Computed values

Compound, Space group, System, Theory, WF [eV]
Ni8Cu3(100) surface, C2/m, 11.3-Å-thick slab, PBEsol, 4.83
BaPt4Al4, I4/m, "(001) surface, 9.2 Å film", HSE06, 4.31